* scandium magnesium carbide (Sc6Mg2C) in Fm-3m: r²SCAN+rVV10 formation enthalpy -0.2 eV atom⁻¹
* Ba24Bi15O60(PO4) in R3m: r2SCAN volume 18 Å^3/atom
* tantalum nickel telluride (TaNiTe5) in Cmcm: r²SCAN+rVV10 interlayer slip barrier per unit area 3.78 meV/Å², sliding energy barrier (higher value if there are two interlayer gaps) 3.78 meV/Å²
* lanthanum molybdenum oxide (La2MoO6) in I4_1/acd, (116) face: r2SCAN ionization energy 6.3 eV
* intermetallic Pd5Al3 in I4/mmm: r2SCAN volume 14 Å^3/atom
* zirconium rhenium nitride (Zr4Re2N) in Fd-3m: r2SCAN formation enthalpy -0.7 eV atom⁻¹
* magnesium cadmium telluride (MgCd3Te4) in Amm2: r²SCAN+rVV10 shear modulus G 13 GPa, Young's modulus of elasticity 36 GPa
* scandium hafnium nitride (ScHf3N) in Pmn2_1: PBEsol volume 18 Å^3/atom
* calcium tin selenide (Ca3SnSe4) in R-3m: G0W0 with spin-orbit coupling calculated band gap 2.4 eV
* cadmium aluminum oxide (CdAl4O7) in C2/c: r2SCAN crystallographic density Dx 3.78 g cm⁻³, energy relative to the most stable decomposition products 20 meV/atom, cohesive energy per atom 5.89 eV atom⁻¹
* Y4InN3 in P63/mmc: r²SCAN+rVV10 magnetic moment per atom 0.0 Bohr magnetons per atom
* BaAu3Si in I4mm, (112) surface: r2SCAN (remark: on the Si side of (112), O next to Au and Ba, H to Si) H2O dissociated-state energy with the fragments next to each other (r2SCAN meta-GGA) -0.77 eV
* MgGa2Te2Se2 in C2: QSGW with the vertex vertex-corrected QSGW band gap 2.95 eV, smallest direct gap in vertex-corrected quasiparticle self-consistent GW 2.95 eV
* magnesium acetylide (MgC2) in P4_2/mnm, (001) face: r²SCAN+rVV10 ionization energy 6.4 eV
* Ag3BiSe3 in P-31m: HSE06 calculated band gap 1.0 eV
* spinel zinc thiochromite: r2SCAN noncollinear stabilization energy relative to the most stable collinear configuration 0.5 meV per magnetic atom, non-collinear energy gain ΔE at fixed cell and atomic positions 0.8 meV per magnetic atom, E(lowest coplanar or collinear) − E(noncoplanar) 0.0 meV per magnetic atom, E(trial's own order) − E(lowest order found, collinear or not) 0.5 meV per magnetic atom, angle between moments on the nearest non-collinearly aligned neighbours 60 °, net magnetization per magnetic atom after relaxation of the spin directions 0.00 μB
* GeSi7 (310) surface in P-43m: r2SCAN surface energy σ 1.5 J/m2
* PdGa3(NO2)4(NO3)16 (110) surface in C2: r²SCAN+rVV10 (remark: perhaps lowered by a distortion) surface energy σ 0.3 J/m2
* intermetallic LiZrCu4 (110) surface in F-43m: r2SCAN surface energy σ 1.7 J/m2
* Zr3SiC in Cmcm: r2SCAN magnetic moment per atom 0.0 Bohr magnetons per atom
* Er4CuS3 in Cmmm, (201) surface: r2SCAN work function φ 3.0 eV
* intermetallic KIn2Bi2 in P-6m2: r²SCAN+rVV10 magnetic moment per atom 0.0 Bohr magnetons per atom
* tin tungsten molybdenum oxide (SnW12Mo11O48) in Cmmm: r²SCAN+U maximum local moment m_max 1.73 μB, spontaneous magnetization 0.63 T, energy change from FM to the most stable non-FM ordering 4 meV per magnetic atom
* iron aluminum boride (Fe10Al6B) in P-31m: r2SCAN crystallographic density Dx 5.85 g cm⁻³, energy relative to the most stable decomposition products 120 meV/atom, cohesive energy per atom 4.50 eV atom⁻¹, density of states at the Fermi energy 0.54 per eV per atom